Computed values

RPBE run on niobium mononitride (Fm-3m), sheared along [-1-12] on (111), cell otherwise free to relax (remark: in r2SCAN the structure is unstable, or nearly so, even before it's strained) finished: true shear stress (at 1.4% shear strain) = 1.79 GPa, true shear stress (at 3.5% shear strain) = 4.80 GPa, true shear stress (at 7% shear strain) = 10.0 GPa, true shear stress (at 10.5% shear strain) = 14.5 GPa, true shear stress (at 14% shear strain) = 17.3 GPa, true shear stress (at 17.5% shear strain) = 18.7 GPa
r2SCAN run on titanium monoaluminide (P4/mmm), CuAu-type (L1₀), relaxed shear in the (110)[1-10] slip system (remark: run without spin, though a magnetic state lies lower at the highest stress) finished: true shear stress (at 21% shear strain) = 7.68 GPa, true shear stress (at 22.5% shear strain) = 7.78 GPa, true shear stress (at 24.5% shear strain) = 7.64 GPa, true shear stress (at 28% shear strain) = 5.55 GPa
RPBE run on NaCl (Fm-3m), in shear on (111) along [11-2], other stresses relaxed (remark: past the first instability in r2SCAN) finished: true shear stress (at 31.5% shear strain) = 2.89 GPa, true shear stress (at 32.4% shear strain) = 2.91 GPa, true shear stress (at 33.2% shear strain) = 2.93 GPa, true shear stress (at 34.1% shear strain) = 2.94 GPa, true shear stress (at 35% shear strain) = 2.94 GPa, true shear stress (at 35.9% shear strain) = 2.95 GPa
PBEsol run on strontium difluoride (Fm-3m), cubic fluorite, shear plane (001), shear direction [100], all other σij = 0 (remark: past the first instability in r2SCAN) finished: true shear stress (at 28% shear strain) = 8.25 GPa, true shear stress (at 31.5% shear strain) = 8.86 GPa, true shear stress (at 35% shear strain) = 9.29 GPa, true shear stress (at 38.5% shear strain) = 9.52 GPa, true shear stress (at 42% shear strain) = 9.52 GPa, true shear stress (at 45.5% shear strain) = 9.34 GPa
r2SCAN run on CuZn (Pm-3m), sheared along [1-11] on (110), cell otherwise free to relax (remark: so low a stress is rough, and there may be a later peak) finished: true shear stress (at 1.4% shear strain) = 0.17 GPa, true shear stress (at 3.5% shear strain) = 0.55 GPa, true shear stress (at 4.4% shear strain) = 0.65 GPa, true shear stress (at 5.2% shear strain) = 0.70 GPa, true shear stress (at 5.7% shear strain) = 0.68 GPa, true shear stress (at 6.1% shear strain) = 0.65 GPa
PBEsol run on ZrN (Fm-3m), in shear on (111) along [1-10], other stresses relaxed finished: true shear stress (at 21% shear strain) = 29.8 GPa, true shear stress (at 24.5% shear strain) = 31.0 GPa, true shear stress (at 28% shear strain) = 30.9 GPa, true shear stress (at 31.5% shear strain) = 29.2 GPa
PBEsol run on zinc telluride (F-43m), sheared along [-1-12] on (111), cell otherwise free to relax finished: true shear stress (at 38.5% shear strain) = 6.04 GPa
RPBE run on gallium(III) antimonide (F-43m), sheared along [1-10] on (110), cell otherwise free to relax finished: true shear stress (at 1.4% shear strain) = 0.28 GPa, true shear stress (at 3.5% shear strain) = 0.71 GPa, true shear stress (at 7% shear strain) = 1.40 GPa, true shear stress (at 10.5% shear strain) = 2.03 GPa, true shear stress (at 14% shear strain) = 2.61 GPa, true shear stress (at 17.5% shear strain) = 3.09 GPa